Q: What does DFT-r2SCAN give for a Zn atom (bonded to 4 O; 3.51 Å from the defect) at an O vacancy holding two H (charge 0; as two H on metals; the missing O was bonded to 2 Ga and 1 Zn; nearest metals Ga at 1.9 Å, Zn at 2.1 Å, Ga at 2.5 Å, Ga at 3.1 Å and Zn at 3.4 Å) in amorphous InGaZnO4 (remark: such values missed their lab check; a learned potential made the glass)?
A: The ⁶⁷Zn NMR quadrupolar coupling parameter C_Q is -18.7 MHz and the quadrupolar asymmetry is 0.53.

Q: What does HSE06-D3(BJ)//r2SCAN+rVV10 give for the reaction SiH3(g) + H* → SiH4(g) (abstraction by a radical) at a surface Si atom on Si(001)-(2×1):H (2.36 nm² surface cell) (remark: r2SCAN+rVV10 missed its lab check on barriers; a barrierless path may exist)?
A: The Ea from the adsorbed state is 0.08 eV, the saddle-point energy relative to the separated reactants is -0.26 eV, the reverse barrier from the adsorbed products is 0.62 eV and the max(Ej − Ei) over all states i and later states j of the reaction path, including the desorbed state is 0.34 eV.

Q: What does HSE06-D3(BJ)//r2SCAN+rVV10 give for the etch step (*O)3SiH + HCl(g) → (*O)3SiCl + H2(g) (HCl replacing H) on α-cristobalite SiO2(101) surface with 4.9 single silanols/nm² (1.63 nm² surface cell) (remark: not checked against measurements)?
A: The binding energy of the reactant to the surface (negative if bound) is -0.50 eV, the E(separated products) − E(separated reactants) is -0.89 eV, the reaction energy before product desorption (relative to isolated reactants) is -0.98 eV and the E_des of the gaseous product is 0.09 eV.

Task: estimate the transition-state theory on optB88-vdW//r2SCAN+rVV10 result for the reaction O-H* + Ru(EtCp)2 → O-Ru(EtCp)* + EtCpH (Ru(EtCp)2 = bis(ethylcyclopentadienyl)ruthenium) at a full inhibitor layer of bis(dimethylamino)dimethylsilane (bound by SiMe2(NMe2)2 + H* → SiC4H12N* + C2H7N; 1.7 per nm²) on amorphous HfO2 with 6.7 OH/nm² (surface cell area 1.19 nm², p = 10 Pa) (remark: not checked against measurements; a surface atom is drawn up, over an unknown barrier; an unconfirmed saddle; one patch of a glass that a learned potential made; with estimated vibrations).
Answer: Arrhenius activation energy of the surface reaction starting from the adsorbed state at 250 °C 3.50 eV, lg(k/s⁻¹) for the reaction starting from the adsorbed state, 250 °C -21.3, log10(k_−1/s⁻¹) for the reverse step at 250 °C 7.6 and log10 of the reaction probability at 250 °C -30.9